Simulation summary

Crystal & Space group & Case & Method & Remark & Result \\
\hline
Mg$_{3}$AlSc$_{2}$Cd$_{2}$ & Immm & - & DFT (LDA) & - & density of states within about 0.4 eV of the Fermi level 0.501 states/eV per atom \\
TaNb$_{4}$Se$_{2}$S$_{2}$ & C2/m & P$_{S}$ defect, 1/6 substitution & WC & - & density of states within about 0.4 eV of the Fermi level 0.517 states/eV per atom \\
Hf$_{2}$Si & I4/mcm & Pd$_{Si}$ defect, x_Pd = 25% & WC & - & density of states within about 0.4 eV of the Fermi level 0.719 states/eV per atom \\
Ru$_{3}$NiCu$_{3}$ & Fmm2 & - & DFT-PBEsol & - & density of states within about 0.4 eV of the Fermi level 0.998 states/eV per atom \\
SrPd$_{4}$Si$_{2}$ & P4$_{2}$/mnm & B$_{i}^{0}$ defect, 28-atom supercell & DFT-PBEsol & - & density of states within about 0.4 eV of the Fermi level 0.447 states/eV per atom \\
CaYRh$_{4}$Ge$_{4}$ & P4/mmm & - & r²SCAN+D3(BJ)-ATM & - & density of states within about 0.4 eV of the Fermi level 0.402 states/eV per atom \\
W$_{3}$MoGe$_{2}$Si$_{6}$ & C2/m & Al$_{Si}$ defect (next to 3 Mo, 5 Si and 2 W), 1/18 substitution & HSEsol & - & density of states within about 0.4 eV of the Fermi level 0.135 states/eV per atom \\
CoNiCu2 & R3m & - & optB88-vdW & - & density of states within about 0.4 eV of the Fermi level 0.877 states/eV per atom; spin polarisation near the Fermi level -56.44 %; largest spin moment on one atom 1.567 μB \\
A15 Mo$_{3}$Pt & - & As$_{Pt}$ defect, 1/8 substitution & DFT-r2SCAN & - & density of states within about 0.4 eV of the Fermi level 0.876 states/eV per atom \\
Y$_{5}$Ge$_{3}$ & P6$_{3}$/mcm & Sn$_{Ge}$ defect, 1/12 substitution & r²SCAN+rVV10 & - & density of states within about 0.4 eV of the Fermi level 0.529 states/eV per atom \\
Y$_{4}$SbAsSe$_{2}$ & P2/m & W$_{Sb}$ defect, 1/4 substitution & DFT-PBEsol & - & density of states within about 0.4 eV of the Fermi level 0.460 states/eV per atom \\
Co$_{3}$NiMn$_{4}$ & Im$\bar{3}$m & - & rMS-RPBEl & - & density of states within about 0.4 eV of the Fermi level 0.624 states/eV per atom; spin polarisation near the Fermi level 74.82 %; largest spin moment on one atom 3.218 μB \\
Zr4PtGa3 & Pmm2 & - & optB86b-vdW & - & density of states within about 0.4 eV of the Fermi level 0.718 states/eV per atom \\
LaTiO$_{3}$ & P$\bar{1}$ & - & r²SCAN+SOC & doubtful: the average over energy may be far from the value at the Fermi level itself, and can even change the other way & density of states within about 0.4 eV of the Fermi level 0.265 states/eV per atom \\
Ca$_{2}$Ag$_{5}$Zn$_{5}$ & Pmmm & - & r²SCAN+rVV10 & - & density of states within about 0.4 eV of the Fermi level 0.409 states/eV per atom \\
Sr$_{2}$Pd$_{3}$CuSb$_{4}$ & P$\bar{4}$m2 & Sn$_{Sb}$ defect (site 3 of 3), 1/16 substitution & DFT-PBEsol & - & density of states within about 0.4 eV of the Fermi level 0.397 states/eV per atom \\